Simulation summary

According to GGA-PBEsol, a Sn_Si center in fluorite-type CoSi2 (Fm-3m) (substitution level 1/16) has a density of states within about 0.4 eV of the Fermi level of 0.344 states/eV per atom.
According to GFN1-xTB (tight binding), a neutral Se-on-Mo antisite in TiMoSSe3 (P3m1) (24-atom cell) (remark: doubtful: it relaxed to a cell whose proportions differ from the given one's by over 8%) has a density of states within about 0.4 eV of the Fermi level of 0.688 states/eV per atom.
According to GGA-PBE, Pt4Ag (P-1) (remark: doubtful) has a density of states within about 0.4 eV of the Fermi level of 1.151 states/eV per atom.
At the DFT-LDA level, a neutral Vac_In center (next to 5 Au and 8 In) in AuIn2 (P4/nmm) (24-atom supercell) (remark: doubtful) shows a density of states within about 0.4 eV of the Fermi level of 0.387 states/eV per atom.
At the GGA-PBEsol level, a S_N center (site 1 of 4) in Pb3Si3N8 (C2) (6.25% S substitution) (remark: doubtful) shows a density of states within about 0.4 eV of the Fermi level of 0.122 states/eV per atom.
According to GGA-PBE, a neutral Al vacancy (next to 12 Al) in AgAl3 (P4/mmm) (under -1% of biaxial strain in the (001) plane, 32-atom cell) (remark: doubtful: the k-mesh, or the interpolation on it, may be too coarse) has a density of states within about 0.4 eV of the Fermi level of 0.362 states/eV per atom.
At the r²SCAN level, a neutral C_i center in ordered Hf0.75Zr0.25N (Cm) (40-atom supercell) shows a density of states within about 0.4 eV of the Fermi level of 0.233 states/eV per atom.
According to RPBE, A15 Ta3Au (remark: doubtful) has a density of states within about 0.4 eV of the Fermi level of 1.090 states/eV per atom.
According to r²SCAN, a neutral Vac_Ti center in CsCl-type TiRu (32-atom supercell) has a density of states within about 0.4 eV of the Fermi level of 0.335 states/eV per atom.
At the revTPSS level, a neutral Va_V center in TaVN2 (P-6m2) (36-atom supercell) shows a density of states within about 0.4 eV of the Fermi level of 0.273 states/eV per atom.
According to DFT-LDA, LiMg2Ga (Fm-3m) has a density of states within about 0.4 eV of the Fermi level of 0.206 states/eV per atom.
According to GGA-PBE, layered LiTiO2 (R-3m) has a density of states within about 0.4 eV of the Fermi level of 0.405 states/eV per atom.
At the r²SCAN level, a neutral Vac_Ta center in TaWN2 (Pmm2) (32-atom supercell) shows a density of states within about 0.4 eV of the Fermi level of 0.261 states/eV per atom.
According to GGA-PBE, Ca5Si3 (Fmmm) (remark: doubtful) has a density of states within about 0.4 eV of the Fermi level of 0.419 states/eV per atom.
At the optB88-vdW level, Co3PdSi4 (R3) (remark: doubtful) shows a density of states within about 0.4 eV of the Fermi level of 0.351 states/eV per atom.
According to GFN1-xTB (tight binding), Al substituting for C (site 1 of 2) in CSi3 (P3m1) (1 in 8) has a density of states within about 0.4 eV of the Fermi level of 0.164 states/eV per atom.